Computed values

Compound & Symmetry & Case & Theory & Remark & Result & experiment \\
\hline
trigonal Mo4 S2 Se3 Te3 & P3m1 & - & rev-vdW-DF2 & - & unit-cell parameter a 3.350 Å; cell parameter along the c axis 26.50 Å & - \\
orthorhombic S (001) surface & Cmmm & 10.3 Å film & DFT (LDA) & - & N(E) within ~0.2 eV of E$_F$ 0.381 states/eV per atom & - \\
Ge5C3 & P-43m & - & GFN1-xTB (tight binding) & - & polycrystalline longitudinal elastic wave velocity v$_l$ 6.268 km s⁻¹; shear sound speed (polycrystalline) 3.571 km s⁻¹; Debye characteristic temperature from elastic data 475.8 K & - \\
trigonal Al1 As6 In5 & P3m1 & - & DFT-r2SCAN & - & unit-cell parameter a 4.268 Å; cell parameter along the c axis 20.92 Å & - \\
monoclinic O6 Sb1 Sr2 V1 & Pm & - & revPBE & - & spin polarization near E$_F$ 66.61 %; largest atomic spin magnetic moment 0.694 μ_B & - \\
wurtzite BP (10-10) surface & P6$_3$mc & 11.0 Å film & TPSS & doubtful: it includes the strain energy of another functional's geometry & γ$_{surf}$ 1.42 J m-2 & - \\
tetragonal ordered In$_{0.5}$Al$_{0.5}$N & I-42d & neutral Al-on-In antisite defect, 32-atom cell, from the pure elements & LAK & doubtful: it includes the strain energy of another functional's geometry & E$_{form}$ -2.44 eV & - \\
tetragonal HfO$_2$ & - & - & PW91 & - & computed energy band gap 4.64 eV & HfO2 (phase not stated): band gap = 6.0 eV \\
Al2PAs & Pmn21 & - & WC & doubtful & electron effective mass m* 0.32 m0 & - \\
β-ZrSi & Cmcm & (010) surface, 9.9 Å film & DFT (LDA) & - & N(E) within ~0.2 eV of E$_F$ 0.894 states/eV per atom & - \\
orthorhombic Ga1 Mg6 Sb1 & Pmm2 & neutral Mg-on-Sb antisite defect, 32-atom cell, from the pure elements & DFT-r2SCAN & doubtful & E$_{form}$ 0.49 eV & - \\
tetragonal Fe1 Mn1 (101) surface & P4/mmm & 15.8 Å film & DFT (LDA) & doubtful & N(E) within ~0.2 eV of E$_F$ 1.440 states/eV per atom & - \\